{"formula": "rhombohedral MnGeSe3", "sg": "R-3", "xc": "r2SCAN+rVV10", "magnetisation μ0M [T]": 0.41, "P(EF) [%]": 100}
{"formula": "orthorhombic VNi2", "sg": "Cmcm", "xc": "r²SCAN", "magnetisation μ0M [T]": 0.37, "P(EF) [%]": 27}
{"formula": "rhombohedral LaTi2Fe9", "sg": "R-3m", "xc": "r²SCAN", "magnetisation μ0M [T]": 1.22, "P(EF) [%]": -45}
{"formula": "EuZnSn", "sg": "Pnma", "xc": "r²SCAN", "magnetisation μ0M [T]": 1.10, "P(EF) [%]": 68}
{"formula": "Cu2PuCl8", "sg": "P-1", "xc": "r2SCAN+rVV10", "magnetisation μ0M [T]": 0.086}
{"formula": "rhombohedral Mn3Pd5Sn2", "sg": "R-3m", "xc": "r²SCAN", "magnetisation μ0M [T]": 0.63, "P(EF) [%]": -7}
{"formula": "EuPaO4", "sg": "R-3m", "xc": "r²SCAN", "magnetisation μ0M [T]": 0.87}
{"formula": "monoclinic Cs3Rb2IrO6", "sg": "C2/m", "xc": "r²SCAN", "magnetisation μ0M [T]": 0.095, "P(EF) [%]": 100}
{"formula": "In2Rh2O7", "sg": "Fd-3m", "xc": "r²SCAN", "magnetisation μ0M [T]": 0.19, "P(EF) [%]": -100}
{"formula": "trigonal NaCuMnCl6", "sg": "P312", "xc": "r2SCAN+U", "magnetisation μ0M [T]": 0.17, "P(EF) [%]": 100}
{"formula": "Mn3Rh", "sg": "I4/mmm", "xc": "r²SCAN", "magnetisation μ0M [T]": 0.041, "P(EF) [%]": 7}
{"formula": "monoclinic NaEuCl4", "sg": "P2/c", "xc": "r2SCAN+rVV10", "magnetisation μ0M [T]": 0.43}
{"formula": "orthorhombic CeEuAgSi3", "sg": "Fmmm", "xc": "r²SCAN", "magnetisation μ0M [T]": 0.092, "P(EF) [%]": 12}
{"formula": "Ta2NbFe3", "sg": "P4/mmm", "xc": "r²SCAN", "magnetisation μ0M [T]": 0.40, "P(EF) [%]": 64}
{"formula": "monoclinic Fr2NpS3", "sg": "C2/c", "xc": "r2SCAN+rVV10", "magnetisation μ0M [T]": 0.16}
{"formula": "cubic HfFe4Pd", "sg": "F-43m", "xc": "r²SCAN", "magnetisation μ0M [T]": 1.36, "P(EF) [%]": -72}
{"formula": "trigonal RbLiIrCl6", "sg": "P312", "xc": "r2SCAN+rVV10", "magnetisation μ0M [T]": 0.047}
{"formula": "tetragonal HfCo2Al5", "sg": "I4/mmm", "xc": "r²SCAN", "magnetisation μ0M [T]": 0.043, "P(EF) [%]": 21}
{"formula": "orthorhombic Sc11Mg9Pt4", "sg": "Cmmm", "xc": "r²SCAN", "magnetisation μ0M [T]": 0.027, "P(EF) [%]": -2}
{"formula": "tetragonal Ba3Mg2", "sg": "P4/mmm", "xc": "r²SCAN", "magnetisation μ0M [T]": 0.008, "P(EF) [%]": -17}
{"formula": "orthorhombic Sr3LaMn2O8", "sg": "Amm2", "xc": "r2SCAN+U", "magnetisation μ0M [T]": 0.44, "P(EF) [%]": 100}
{"formula": "orthorhombic Y6Co2Pt", "sg": "Immm", "xc": "r²SCAN", "magnetisation μ0M [T]": 0.004, "P(EF) [%]": 14}
{"formula": "orthorhombic Y4PtAl3", "sg": "Pmm2", "xc": "r²SCAN", "magnetisation μ0M [T]": 0.024, "P(EF) [%]": 3}
{"formula": "orthorhombic TlYbInTe3", "sg": "Cmcm", "xc": "r2SCAN+rVV10", "magnetisation μ0M [T]": 0.004, "P(EF) [%]": -75}
{"formula": "Sr2ZnInO5", "sg": "Cmc21", "xc": "r²SCAN", "magnetisation μ0M [T]": 0.095}
{"formula": "trigonal FeNi2Pd6", "sg": "P-3", "xc": "r²SCAN", "magnetisation μ0M [T]": 0.65, "P(EF) [%]": -63}
{"formula": "rhombohedral Ca3EuBr8", "sg": "R-3m", "xc": "r2SCAN+rVV10", "magnetisation μ0M [T]": 0.21}
{"formula": "monoclinic Ce2NiSe4", "sg": "P2_1/m", "xc": "r²SCAN", "magnetisation μ0M [T]": 0.090, "P(EF) [%]": 77}
{"formula": "orthorhombic Rb2MnBr3Cl", "sg": "Ama2", "xc": "r2SCAN+U+rVV10", "magnetisation μ0M [T]": 0.24}
{"formula": "triclinic C14H8CuF4N4O4", "sg": "P-1", "xc": "r2SCAN+rVV10", "magnetisation μ0M [T]": 0.032}
{"formula": "La4CoAg2", "sg": "C2/m", "xc": "r²SCAN", "magnetisation μ0M [T]": 0.058, "P(EF) [%]": 15}
{"formula": "orthorhombic Na2EuF6", "sg": "Amm2", "xc": "r²SCAN", "magnetisation μ0M [T]": 0.53}